Simulation summary

aqueous [MoO3(C2H4O2)]²⁻ (distorted trigonal bipyramidal, singlet, ligand bound by 2 alcohol O; ligand, in any protonation state: ethylene glycol) was studied in B3LYP-D4/C-PCM with no outer waters, where its shortest bond length from Mo to the ligand's alcohol O equals 2.042 Å, its longest bond length from Mo to the ligand's alcohol O equals 2.096 Å, its shortest bond length from Mo to oxo equals 1.753 Å and its longest bond length from Mo to oxo equals 1.773 Å.